Compound	Symmetry	System	Method	Remark	Result
Sc2RuNi	Fm-3m, cubic	-	SOGGA11	-	C44 52.87 GPa; isotropically averaged Drude plasma energy 3.866 eV; mean ρ0 × λ over crystal directions 16.73 10⁻¹⁶ Ω m²; VRH Poisson's ratio 0.304; aggregate compressional wave velocity VP 5.553 km/s; transverse sound velocity vt of the polycrystalline aggregate 2.944 km/s
Hf4SiC2As	P-6m2, hexagonal	-	vdW-DF2	-	E_form -0.78 eV per atom
CdHg2ZnTe4	P-4m2	+2% biaxial strain in the (110) plane	HSE06	-	calculated smallest valence-to-conduction band gap at the same k-point 0.604 eV; E(ε) − E(0) 3.846 meV per atom; mean biaxial stress (tension positive) 0.902 GPa
TiTaMo2O6	R3	-	LDA	-	average DOS within approximately ±0.2 eV of the Fermi level 0.721 states/eV per atom
GdYIr3Ga	R3m	-	HSE06	-	calculated band gap 0.00 eV
Hf2MoN	Immm	-	r2SCAN+SOC	-	atomic volume 16.1 Å³/atom
CaCdCu4O6	Pmm2, orthorhombic	-	WC	doubtful: it includes the strain energy of another functional's geometry	E_form -1.03 eV per atom
Ca6Cu2AuBi3	Immm, orthorhombic	-	HSE06	-	atomic volume 27.3 Å³/atom
Cs2Mg2SbBi	P4mm, tetragonal	-	PET-OMat-S (machine-learned potential)	-	Hill shear modulus 10.84 GPa; Young's modulus (Voigt–Reuss–Hill average) 26.31 GPa; C11 38.79 GPa; C12 6.81 GPa; C13 9.14 GPa; C33 17.85 GPa
LuAgOS	Cmme, orthorhombic	-	SevenNet-0 (machine-learned potential)	-	E_form -1.95 eV per atom
SrPdP	I4_1md, tetragonal	-1.5% axial strain in the [100] direction	PBEsol	-	atomic volume 20.9 Å³/atom
K2FeGeTe4	I-42m	-	HSE06	doubtful: the cell isn't fully relaxed	E_form -0.64 eV per atom